{"formula": "(CH3)3SiN(CH3)2 at a process temperature of 140 °C", "xc": "B3LYP-D3(BJ) energies with OrbMol vibrations in transition-state theory", "log10 selectivity towards oxide": 10.6}
{"formula": "SiHMe(N1CCC1)2, 150 °C", "xc": "B3LYP-D3(BJ) saddle energies with OrbMol vibrations in transition-state theory", "log10 selectivity towards oxide": 9.83}
{"formula": "GeMe2(SMe)(OMe), 200 °C", "xc": "B3LYP-D3(BJ) saddle energies with OrbMol vibrations in transition-state theory", "log10 selectivity towards oxide": 1.14}